Formula	System	Theory	Remark	Result
GeI$_{4}$(cr)	molecular crystal, space group Pa-3, 8 formula units per primitive cell, hypothetical packing copied from the Si analogue	rev-vdW-DF2	this method missed its lab check on differences between like compounds; melting and decomposition are ignored; the crystal's vibrations may need more k-points; this functional's sublimation energies depend on the pseudopotentials	log10 VP (Pa, 25 °C) -1.7; log10 VP (Pa, 75 °C) 0.4; log10 VP (Pa, 125 °C) 2.0; log10 VP (Pa, 175 °C) 3.3; temperature giving 1 Torr saturation vapor pressure over the solid 401 K
the gas-phase dissociative electron attachment e⁻ + ZnEt(OSiMe3) → ZnEt + OSiMe3⁻	-	r²SCAN-D4//ωB97X-D3(BJ)	not checked against measurements	thermochemical threshold at 0 K 1.59 eV
hydroxylated monoclinic HfO2(001), with 7.6 bridging OH per nm²	reaction O-H* + WF6 → O-WF5* + HF (first ligand exchange), 1.06 nm² cell	r²SCAN+rVV10	not checked against measurements; other bonds change too	ΔE$_{rxn}$ (separated reactants → separated products) -1.72 eV; reaction energy ΔE from non-interacting reactants to adsorbed products, desorption not included -0.81 eV
gas-phase reaction In(NMe2)2(OH) → In(NMe2)2 + OH	-	PBE0-D3(BJ)	-	In-L bond length in the reactant (L = leaving ligand, bound through O) 1.994 Å; cumulative Wiberg-Mayer bond order of the leaving ligand to the remaining fragment 0.78; relaxed force constant of the breaking bond 284 N/m; QTAIM charge of the leaving ligand in the reactant -0.65 e; electronic dissociation energy to frozen fragments 371 kJ/mol